DFT results

When interstitial Mg in wurtzite GaN [P63mc] (charge +2) is calculated with GGA-PBEsol, the d(Mg–Ga) for the 4th–6th nearest Ga atoms is 2.57 Å and the Mg–Ga stretching force constant for the 4th to 6th nearest Ga atoms is 5.0 eV/Å².